r2SCAN meta-GGA predicts that Bi2Te3-type In2Te3 [R-3m, #166] (at 1 GPa) has a near-Fermi-level density of states (DOS, window half-width ≈ 0.2 eV) of 0.217 states/eV per atom.
DFT-LDA gives GeSe [Pmma, #51] a near-Fermi-level density of states (DOS, window half-width ≈ 0.2 eV) of 0.120 states/eV per atom.
DFT (PBEsol) gives Sc2TiNbGe2 [P-4m2, #115] a near-Fermi-level density of states (DOS, window half-width ≈ 0.2 eV) of 0.880 states/eV per atom.
DFT-LDA predicts that C15 NbCr2 [Fd-3m] has a near-Fermi-level density of states (DOS, window half-width ≈ 0.2 eV) of 1.194 states/eV per atom.